Computed values

When InCuSSe (space group C2/m) is calculated with r2SCAN, the average distance from the In site to its 9 nearest neighbors is 3.058 Å.